Relaxed structures from a DFT study of Cu(P(CH3)3)Cp adsorbed on Al/Cu-terminated θ-CuAl2(101)

They can include metastable forms and reference structures, such as a clean host or a free molecule. Learned potentials proposed many of the starting structures, and made any amorphous part.

A slab (Al64C8Cu33H14P), relaxed in rev-vdW-DF2 with the first 40 atoms held:
120
Lattice="14.366 0 0 -5.9777 13.0633 0 0 0 25" pbc="T T F"
Al 4.841 0.175 6
Al 9.481 1.808 6
Al -0.245 3.441 6
Al 4.395 5.074 6
Al 9.035 6.707 6
Al -0.691 8.339 6
Al 3.949 9.972 6
Al 8.589 11.605 6
Cu 0.677 1.055 6.348
Cu 5.317 2.688 6.348
Cu 9.958 4.321 6.348
Cu 0.232 5.954 6.348
Cu 4.872 7.587 6.348
Cu 9.512 9.22 6.348
Cu -0.214 10.852 6.348
Cu 4.426 12.485 6.348
Al 12.49 0.901 6.696
Al 2.764 2.534 6.696
Al 7.404 4.167 6.696
Al -2.322 5.8 6.696
Al 2.318 7.433 6.696
Al 6.958 9.066 6.696
Al -2.768 10.699 6.696
Al 1.872 12.332 6.696
Al 7.045 1.556 7.896
Al 11.685 3.189 7.896
Al 1.959 4.822 7.896
Al 6.599 6.455 7.896
Al -3.127 8.088 7.896
Al 1.513 9.721 7.896
Al 6.153 11.353 7.896
Al -3.573 12.986 7.896
Cu 4.492 1.402 8.244
Cu 9.132 3.035 8.244
Cu -0.594 4.668 8.244
Cu 4.046 6.301 8.244
Cu 8.686 7.934 8.244
Cu -1.04 9.567 8.244
Cu 3.6 11.2 8.244
Cu 8.24 12.833 8.244
Al 10.032 0.646 8.584
Al 0.302 2.274 8.585
Al 4.954 3.916 8.604
Al 9.596 5.54 8.586
Al -0.127 7.165 8.614
Al 4.514 8.811 8.581
Al 9.14 10.44 8.584
Al -0.585 12.078 8.578
Al 2.739 2.496 9.735
Al 2.319 7.395 9.747
Al -2.79 10.64 9.749
Al 1.853 12.296 9.75
Al 12.46 0.843 9.766
Al 7.387 4.116 9.776
Al -2.342 5.742 9.766
Al 6.937 9.015 9.762
Cu 3.633 0.105 10.144
Cu -1.458 3.356 10.143
Cu 7.833 6.623 10.143
Cu -1.891 8.252 10.149
Cu 2.752 9.913 10.119
Cu 7.377 11.52 10.147
Cu 8.267 1.738 10.152
Cu 3.202 5.003 10.199
Al 5.699 1.583 10.516
Al 10.36 3.16 10.509
Al 0.634 4.785 10.531
Al 5.285 6.407 10.532
Al 9.923 8.048 10.507
Al 0.196 9.696 10.472
Al 4.829 11.333 10.508
Al -4.904 12.918 10.497
Al 9.957 0.585 11.645
Al 0.218 2.186 11.609
Al 9.531 5.482 11.645
Al -0.17 7.122 11.647
Al 4.434 8.754 11.625
Al -0.637 12.014 11.572
Al 9.067 10.362 11.653
Al 4.841 3.892 11.816
Cu 7.423 0.353 12.022
Cu 12.063 1.976 12.037
Cu 2.314 3.587 12.011
Cu 7.008 5.25 12.046
Cu -2.719 6.872 12.035
Cu 1.894 8.54 11.958
Cu 6.535 10.149 12.038
Cu -3.18 11.747 12.009
Al 2.74 1.174 12.272
Al 12.048 4.478 12.35
Al 6.996 7.765 12.332
Al -2.757 9.371 12.344
Al 1.878 11.021 12.327
Al 7.364 2.847 12.381
Al 2.417 6.156 12.408
Al 6.508 12.65 12.355
Cu 3.725 2.749 13.884
H -1.105 12.181 14.435
H 4.944 6.585 14.462
H 2.38 7.424 14.545
C 2.702 6.381 14.562
C 4.073 5.978 14.701
H 6.286 0.101 14.89
H 0.797 5.312 15.129
C 1.884 5.305 15.062
C 4.095 4.685 15.235
H -3.739 12.833 15.246
C -0.681 12.821 15.223
P 4.192 1.184 15.505
C 2.731 4.274 15.467
H 5.001 4.177 15.56
H 2.392 3.379 15.988
C 2.655 0.361 16.076
H -0.58 12.23 16.146
H 1.905 1.106 16.376
H 5.896 2.253 16.878
H -3.114 12.757 16.926
C 4.882 1.87 17.066
H 4.262 2.698 17.435
H 4.936 1.087 17.836

A slab (Al64C8Cu33H14P), relaxed in rev-vdW-DF2 with the first 40 atoms held:
120
Lattice="14.366 0 0 -5.9777 13.0633 0 0 0 25" pbc="T T F"
Al 4.841 0.175 6
Al 9.481 1.808 6
Al -0.245 3.441 6
Al 4.395 5.074 6
Al 9.035 6.707 6
Al -0.691 8.339 6
Al 3.949 9.972 6
Al 8.589 11.605 6
Cu 0.677 1.055 6.348
Cu 5.317 2.688 6.348
Cu 9.958 4.321 6.348
Cu 0.232 5.954 6.348
Cu 4.872 7.587 6.348
Cu 9.512 9.22 6.348
Cu -0.214 10.852 6.348
Cu 4.426 12.485 6.348
Al 12.49 0.901 6.696
Al 2.764 2.534 6.696
Al 7.404 4.167 6.696
Al -2.322 5.8 6.696
Al 2.318 7.433 6.696
Al 6.958 9.066 6.696
Al -2.768 10.699 6.696
Al 1.872 12.332 6.696
Al 7.045 1.556 7.896
Al 11.685 3.189 7.896
Al 1.959 4.822 7.896
Al 6.599 6.455 7.896
Al -3.127 8.088 7.896
Al 1.513 9.721 7.896
Al 6.153 11.353 7.896
Al -3.573 12.986 7.896
Cu 4.492 1.402 8.244
Cu 9.132 3.035 8.244
Cu -0.594 4.668 8.244
Cu 4.046 6.301 8.244
Cu 8.686 7.934 8.244
Cu -1.04 9.567 8.244
Cu 3.6 11.2 8.244
Cu 8.24 12.833 8.244
Al 10.031 0.649 8.577
Al 0.303 2.278 8.582
Al 4.957 3.912 8.585
Al 9.591 5.544 8.585
Al -0.144 7.18 8.586
Al 4.487 8.82 8.581
Al 9.153 10.436 8.582
Al -0.592 12.065 8.59
Al 12.47 0.857 9.75
Al 2.742 2.49 9.735
Al 2.3 7.376 9.719
Al 6.939 9.009 9.742
Al 1.832 12.304 9.749
Al 7.392 4.114 9.768
Al -2.341 5.751 9.769
Al -2.788 10.647 9.755
Cu 3.646 0.086 10.146
Cu -1.456 3.362 10.147
Cu 3.186 4.989 10.142
Cu 7.836 6.623 10.146
Cu -1.893 8.264 10.142
Cu 7.394 11.517 10.129
Cu 8.278 1.727 10.16
Cu 2.736 9.949 10.227
Al 5.73 1.506 10.503
Al 10.359 3.172 10.509
Al 0.63 4.787 10.505
Al 5.299 6.37 10.493
Al 9.923 8.052 10.509
Al 4.86 11.333 10.49
Al -4.908 12.947 10.486
Al 0.185 9.757 10.552
Al 4.484 8.703 11.522
Al 9.995 0.582 11.625
Al 0.222 2.211 11.647
Al 4.878 3.833 11.63
Al -0.211 7.116 11.632
Al 9.085 10.368 11.64
Al 9.519 5.486 11.662
Al -0.657 12.03 11.753
Cu 1.91 8.462 11.947
Cu 7.462 0.374 12.04
Cu 12.07 1.981 12.037
Cu 2.339 3.606 12.021
Cu 6.994 5.239 12.041
Cu -2.735 6.881 12.038
Cu 6.574 10.133 12.009
Cu -3.206 11.774 12.015
Al 2.726 1.218 12.251
Al 2.302 6.089 12.344
Al 6.969 7.743 12.34
Al -2.731 9.392 12.336
Al 6.602 12.663 12.309
Al 7.399 2.851 12.365
Al 12.038 4.484 12.356
Al 2.304 11.159 12.488
H 4.58 10.408 13.868
Cu 0.484 12.39 14.004
C 3.689 10.838 14.33
H 2.28 9.08 14.427
H 4.083 2.143 14.523
C 2.462 10.143 14.595
H -3.222 12.44 14.694
H 4.377 12.879 14.907
C 3.612 12.106 14.95
C 1.638 11.007 15.377
P 4.928 0.089 15.544
C 4.554 1.881 15.482
H 5.494 2.446 15.562
C 2.37 12.211 15.599
C -2.691 12.346 15.653
H 0.734 10.678 15.887
H -2.555 11.274 15.856
H 2.055 13.062 16.198
H 3.879 2.169 16.303
H -3.293 12.799 16.455
C -0.497 12.996 17.295
H 6.361 0.562 17.478
H -0.238 11.956 17.536
H 4.672 0.26 17.966

A slab (Al64C8Cu33H14P), relaxed in rev-vdW-DF2 with the first 40 atoms held:
120
Lattice="14.366 0 0 -5.9777 13.0633 0 0 0 25" pbc="T T F"
Al 4.841 0.175 6
Al 9.481 1.808 6
Al -0.245 3.441 6
Al 4.395 5.074 6
Al 9.035 6.707 6
Al -0.691 8.339 6
Al 3.949 9.972 6
Al 8.589 11.605 6
Cu 0.677 1.055 6.348
Cu 5.317 2.688 6.348
Cu 9.958 4.321 6.348
Cu 0.232 5.954 6.348
Cu 4.872 7.587 6.348
Cu 9.512 9.22 6.348
Cu -0.214 10.852 6.348
Cu 4.426 12.485 6.348
Al 12.49 0.901 6.696
Al 2.764 2.534 6.696
Al 7.404 4.167 6.696
Al -2.322 5.8 6.696
Al 2.318 7.433 6.696
Al 6.958 9.066 6.696
Al -2.768 10.699 6.696
Al 1.872 12.332 6.696
Al 7.045 1.556 7.896
Al 11.685 3.189 7.896
Al 1.959 4.822 7.896
Al 6.599 6.455 7.896
Al -3.127 8.088 7.896
Al 1.513 9.721 7.896
Al 6.153 11.353 7.896
Al -3.573 12.986 7.896
Cu 4.492 1.402 8.244
Cu 9.132 3.035 8.244
Cu -0.594 4.668 8.244
Cu 4.046 6.301 8.244
Cu 8.686 7.934 8.244
Cu -1.04 9.567 8.244
Cu 3.6 11.2 8.244
Cu 8.24 12.833 8.244
Al 10.012 0.663 8.623
Al 0.345 2.266 8.572
Al 4.957 3.897 8.612
Al 9.578 5.537 8.615
Al -0.137 7.178 8.574
Al 4.505 8.801 8.595
Al 9.132 10.446 8.589
Al -0.564 12.082 8.593
Al -2.352 5.735 9.728
Al 12.467 0.88 9.776
Al 2.757 2.474 9.773
Al 7.359 4.133 9.781
Al 2.299 7.355 9.756
Al 6.94 9.048 9.766
Al -2.788 10.628 9.766
Al 1.862 12.295 9.818
Cu 3.625 0.088 10.142
Cu -1.412 3.326 10.073
Cu 3.202 4.977 10.147
Cu 7.795 6.66 10.115
Cu -1.905 8.228 10.146
Cu 2.733 9.871 10.129
Cu 7.359 11.558 10.161
Cu 8.294 1.78 10.296
Al 0.711 4.748 10.442
Al 5.744 1.526 10.53
Al 5.25 6.471 10.487
Al 9.914 8.102 10.476
Al 0.191 9.617 10.463
Al -4.9 12.949 10.519
Al 10.439 3.288 10.586
Al 4.793 11.355 10.557
Al -0.663 11.938 11.547
Al 4.949 3.841 11.642
Al 10.033 0.66 11.673
Al 0.264 2.205 11.684
Al 9.387 5.706 11.732
Al -0.198 7.088 11.654
Al 4.409 8.78 11.679
Al 9.051 10.381 11.665
Cu 6.909 5.317 12.011
Cu -2.744 6.818 12.013
Cu 1.893 8.427 12.03
Cu 6.522 10.18 12.044
Cu -3.186 11.752 12.031
Cu 7.397 0.286 12.105
Cu 12.11 2.119 12.117
Cu 2.394 3.59 12.053
Al -1.427 4.627 12.222
Al 6.946 7.788 12.349
Al 1.798 10.882 12.291
Al 6.552 12.731 12.347
Al 2.786 1.194 12.361
Al 8.133 3.193 12.395
Al 2.422 6.08 12.366
Al -2.789 9.342 12.357
Cu 10.688 4.17 13.047
C 6.83 1.814 14.325
H 5.811 2.189 14.252
C 7.212 0.465 14.385
C 8.019 2.626 14.463
H 0.544 12.694 14.488
C 8.634 0.414 14.617
C 9.119 1.709 14.688
H 3.246 12.567 14.721
H 10.161 1.986 14.819
H 7.975 3.647 14.847
H -1.998 6.725 14.834
H 9.534 7.081 14.844
P 10.704 4.989 15.206
H -1.253 5.239 15.477
H 8.42 5.841 15.459
C -2.119 5.913 15.564
C 9.43 6.26 15.569
H 11.407 3.146 16.638
H -2.156 6.333 16.581
H 9.553 6.657 16.588
H 9.647 3.393 16.745
C 10.615 3.906 16.692
H 10.759 4.51 17.601

A slab (Al64C8Cu33H14P), relaxed in rev-vdW-DF2 with the first 40 atoms held:
120
Lattice="14.366 0 0 -5.9777 13.0633 0 0 0 25" pbc="T T F"
Al 4.841 0.175 6
Al 9.481 1.808 6
Al -0.245 3.441 6
Al 4.395 5.074 6
Al 9.035 6.707 6
Al -0.691 8.339 6
Al 3.949 9.972 6
Al 8.589 11.605 6
Cu 0.677 1.055 6.348
Cu 5.317 2.688 6.348
Cu 9.958 4.321 6.348
Cu 0.232 5.954 6.348
Cu 4.872 7.587 6.348
Cu 9.512 9.22 6.348
Cu -0.214 10.852 6.348
Cu 4.426 12.485 6.348
Al 12.49 0.901 6.696
Al 2.764 2.534 6.696
Al 7.404 4.167 6.696
Al -2.322 5.8 6.696
Al 2.318 7.433 6.696
Al 6.958 9.066 6.696
Al -2.768 10.699 6.696
Al 1.872 12.332 6.696
Al 7.045 1.556 7.896
Al 11.685 3.189 7.896
Al 1.959 4.822 7.896
Al 6.599 6.455 7.896
Al -3.127 8.088 7.896
Al 1.513 9.721 7.896
Al 6.153 11.353 7.896
Al -3.573 12.986 7.896
Cu 4.492 1.402 8.244
Cu 9.132 3.035 8.244
Cu -0.594 4.668 8.244
Cu 4.046 6.301 8.244
Cu 8.686 7.934 8.244
Cu -1.04 9.567 8.244
Cu 3.6 11.2 8.244
Cu 8.24 12.833 8.244
Al 10.032 0.646 8.6
Al 0.32 2.275 8.585
Al 4.956 3.906 8.601
Al 9.587 5.536 8.59
Al -0.131 7.18 8.587
Al 4.506 8.813 8.586
Al 9.134 10.443 8.586
Al -0.576 12.075 8.584
Al -2.346 5.76 9.738
Al 12.47 0.852 9.752
Al 2.747 2.489 9.76
Al 7.392 4.113 9.77
Al 2.303 7.383 9.767
Al 6.936 9.017 9.765
Al -2.796 10.646 9.751
Al 1.856 12.292 9.78
Cu 3.63 0.1 10.142
Cu -1.444 3.361 10.135
Cu 7.832 6.627 10.146
Cu -1.899 8.259 10.146
Cu 2.75 9.897 10.15
Cu 7.365 11.531 10.15
Cu 8.28 1.722 10.16
Cu 3.199 4.994 10.152
Al 5.728 1.532 10.52
Al 10.368 3.136 10.519
Al 0.646 4.795 10.505
Al 5.289 6.415 10.508
Al 9.91 8.067 10.509
Al 0.206 9.65 10.494
Al 4.781 11.402 10.548
Al -4.904 12.956 10.502
Al -0.641 11.974 11.544
Al 0.247 2.221 11.644
Al 9.541 5.481 11.631
Al 4.44 8.748 11.636
Al 9.062 10.386 11.65
Al 4.907 3.847 11.668
Al -0.21 7.105 11.662
Al 9.89 0.649 11.88
Cu 12.094 1.987 12.016
Cu 2.362 3.617 12.038
Cu 7.008 5.245 12.036
Cu -2.742 6.889 12.028
Cu 1.907 8.502 12.04
Cu 6.525 10.155 12.03
Cu -3.188 11.776 12.017
Cu 7.391 0.33 12.067
Al 2.744 1.219 12.333
Al 12.156 4.526 12.305
Al -2.768 9.391 12.346
Al 1.874 11.001 12.34
Al 6.504 12.663 12.344
Al 7.494 2.87 12.385
Al 2.336 6.116 12.354
Al 6.964 7.757 12.35
H 10.059 3.332 13.73
Cu 8.325 1.368 14.179
H -1.077 12.89 14.215
C 9.691 2.892 14.658
H 11.032 1.085 14.852
H -0.042 11.619 14.914
H 5.112 2.58 15.054
C -0.55 12.571 15.127
C 10.28 1.736 15.296
H 8.423 4.539 15.504
P 6.641 0.782 15.632
C 8.973 3.613 15.669
H -1.294 12.416 15.924
C 5.538 2.202 15.996
H 6.128 3.007 16.455
C 9.94 1.793 16.666
H 4.719 1.905 16.667
C 9.145 2.941 16.888
H 1.715 12.314 17.198
C 7.077 0.155 17.302
H 10.244 1.067 17.418
H 7.659 0.909 17.843
H 8.718 3.244 17.844
H 0.186 12.973 17.864

A slab (Al64C8Cu33H14P), relaxed in rev-vdW-DF2 with the first 40 atoms held:
120
Lattice="14.366 0 0 -5.9777 13.0633 0 0 0 25" pbc="T T F"
Al 4.841 0.175 6
Al 9.481 1.808 6
Al -0.245 3.441 6
Al 4.395 5.074 6
Al 9.035 6.707 6
Al -0.691 8.339 6
Al 3.949 9.972 6
Al 8.589 11.605 6
Cu 0.677 1.055 6.348
Cu 5.317 2.688 6.348
Cu 9.958 4.321 6.348
Cu 0.232 5.954 6.348
Cu 4.872 7.587 6.348
Cu 9.512 9.22 6.348
Cu -0.214 10.852 6.348
Cu 4.426 12.485 6.348
Al 12.49 0.901 6.696
Al 2.764 2.534 6.696
Al 7.404 4.167 6.696
Al -2.322 5.8 6.696
Al 2.318 7.433 6.696
Al 6.958 9.066 6.696
Al -2.768 10.699 6.696
Al 1.872 12.332 6.696
Al 7.045 1.556 7.896
Al 11.685 3.189 7.896
Al 1.959 4.822 7.896
Al 6.599 6.455 7.896
Al -3.127 8.088 7.896
Al 1.513 9.721 7.896
Al 6.153 11.353 7.896
Al -3.573 12.986 7.896
Cu 4.492 1.402 8.244
Cu 9.132 3.035 8.244
Cu -0.594 4.668 8.244
Cu 4.046 6.301 8.244
Cu 8.686 7.934 8.244
Cu -1.04 9.567 8.244
Cu 3.6 11.2 8.244
Cu 8.24 12.833 8.244
Al 10.034 0.652 8.589
Al 0.314 2.276 8.586
Al 4.964 3.895 8.617
Al 9.593 5.549 8.582
Al -0.139 7.173 8.59
Al 4.509 8.805 8.583
Al 9.135 10.441 8.583
Al -0.601 12.073 8.584
Al 1.853 12.269 9.707
Al 12.472 0.855 9.759
Al 2.74 2.48 9.769
Al 7.406 4.141 9.759
Al -2.343 5.754 9.758
Al 2.299 7.372 9.762
Al 6.938 9.021 9.763
Al -2.797 10.654 9.755
Cu 3.632 0.089 10.149
Cu -1.443 3.362 10.139
Cu 3.193 4.99 10.149
Cu 7.827 6.641 10.134
Cu -1.903 8.263 10.142
Cu 2.745 9.879 10.136
Cu 7.371 11.53 10.147
Cu 8.281 1.768 10.199
Al 5.695 1.539 10.498
Al 10.377 3.181 10.51
Al 0.646 4.782 10.505
Al 5.279 6.435 10.492
Al 9.905 8.057 10.495
Al 0.163 9.713 10.529
Al 4.816 11.333 10.521
Al -4.904 12.962 10.508
Al -0.212 7.1 11.626
Al 9.045 10.379 11.644
Al 9.982 0.613 11.652
Al 0.251 2.22 11.652
Al 4.89 3.864 11.656
Al 9.509 5.493 11.651
Al 4.427 8.744 11.656
Al -0.702 12.01 11.732
Cu 7.427 0.316 11.89
Cu 12.096 1.991 12.032
Cu 2.356 3.613 12.043
Cu 6.987 5.25 11.992
Cu -2.745 6.884 12.032
Cu 1.892 8.492 12.021
Cu 6.528 10.141 12.036
Cu -3.222 11.778 12.034
Al 2.786 1.22 12.345
Al 12.081 4.503 12.333
Al -2.829 9.38 12.306
Al 1.934 10.989 12.307
Al 6.512 12.654 12.344
Al 7.378 2.834 12.449
Al 2.324 6.111 12.352
Al 6.956 7.743 12.352
Cu 0.67 12.427 13.926
H 9.673 3.443 14.21
H -0.895 9.181 14.433
C 9.004 2.643 14.527
C 7.561 2.74 14.615
H 7.036 3.681 14.798
H 10.4 0.973 14.914
C 9.384 1.364 14.911
H -2.735 11.508 14.876
C 7.101 1.484 15.17
C 8.222 0.655 15.338
H 0.63 9.103 15.342
C -0.407 9.465 15.378
H 6.086 1.318 15.533
P -0.411 11.285 15.551
C -2.177 11.697 15.805
H 2.268 12.735 15.808
H -2.275 12.765 16.048
H -0.942 8.989 16.215
H -2.605 11.096 16.622
C 0.273 11.505 17.243
H 1.304 11.126 17.282
H 0.286 12.57 17.514
H -0.336 10.954 17.974
